MgScZrIr (110) (#216), slab thickness = 4.7 Å by SCAN+rVV10 (remark: doubtful: it includes the strain energy of another functional's geometry) → surface energy 1.41 J/m2
pyrite-type SiN2 (110), slab thickness = 7.9 Å by non-SCC DFTB (tight binding) (remark: doubtful: the cell isn't fully relaxed) → surface energy -0.58 J/m2
Mn2AlSi (100) (#139), slab thickness = 3.7 Å by r²SCAN+rVV10 → surface energy 1.69 J/m2
Mn2CoSn (110) (#216), slab thickness = 6.3 Å by r²SCAN (remark: doubtful: it includes the strain energy of another functional's geometry) → surface energy 0.90 J/m2
CaNiSi2 (11-20) (#194), slab thickness = 3.8 Å by HSE06 (remark: doubtful: it includes the strain energy of another functional's geometry) → surface energy 1.20 J/m2
YScAs (P4/nmm), (100) surface, 10.2 Å film by r²SCAN → surface energy 1.27 J/m2
CrZrCN (11-20) (#160), slab thickness = 6.3 Å by LDA (remark: not the ground state; doubtful: it includes the strain energy of another functional's geometry) → surface energy 2.84 J/m2
Heusler TiCo2Sn (110) (#225), slab thickness = 8.5 Å by LDA (remark: doubtful: it includes the strain energy of another functional's geometry) → surface energy 1.98 J/m2
Ti3MoGa2 (100) (#65), slab thickness = 6.4 Å by r²SCAN → surface energy 2.27 J/m2
Nb2WTiO8 (100) (#65), slab thickness = 6.8 Å by r²SCAN+D3(BJ)-ATM (remark: doubtful: it includes the strain energy of another functional's geometry) → surface energy 1.03 J/m2
Sc3Ag2Ga4 (C2/m), (110) surface, 11.8 Å film by SevenNet-l3i5 (machine-learned potential) → surface energy 0.99 J/m2
UB2 (10-11) (#191), slab thickness = 11.0 Å by r²SCAN+D4+SOC → surface energy 2.97 J/m2
V3Mo2Pd (110) (#123), slab thickness = 8.7 Å by HSE06 (remark: doubtful: it includes the strain energy of another functional's geometry) → surface energy 2.51 J/m2
rock-salt SrS (Fm-3m), (110) surface, 10.6 Å film by PBEsol → surface energy 0.91 J/m2
GaAlSSe2 (010) (#9), slab thickness = 11.5 Å by PET-OMAD-S (machine-learned potential) → surface energy 0.36 J/m2
Co2PtNi3 (010) (#38), slab thickness = 5.1 Å by PET-OMat-S (machine-learned potential) (remark: doubtful: the cells may differ in a second way, such as a distortion that only some of them made, so their differences needn't come from the stated change) → surface energy 2.21 J/m2